DFT results

| compound | space group | functional | bulk modulus K at the HSE06 level [GPa] | HSE06 shear modulus G [GPa] | E (HSE06) [GPa] |
|---|---|---|---|---|---|
| Li4Sc3Zr7Ir8Cu3Sn6Sb4 | Cm | HSE06 | 141 | 72 | 185 |
| Be3N10Si5Zn2 | I-4, #82 | HSE06 | 229 | 156 | 381 |